Computed values

[r2SCAN] IrZn2Ge, slab cut parallel to the (0001) plane, ~8 Å thick, indexed on the ordered crystal's axes, outermost Zn replaced by Hg: DOS within ~0.2 eV of EF = 0.449 states/eV per atom
[B1WC] AgCu2PS4 (Pmn21), Br substituting for S (site 1 of 3), 1 in 16 (remark: doubtful): calculated maximum gap around the Fermi energy = 0.948 eV
[rev-vdW-DF2] Y3SeS2 (P-3m1, no. 164): DOS within ~0.4 eV of EF = 0.479 states/eV per atom
[PBEsol] SrCo2GeN (Cmcm, no. 63), neutral vacancy on the cobalt sublattice, 30-atom supercell: DOS within ~0.4 eV of EF = 0.599 states/eV per atom, degree of spin polarisation around EF = 1.87 %, total spin moment per cell = 1.018 Bohr magnetons, maximum atom-resolved spin moment = 0.676 Bohr magnetons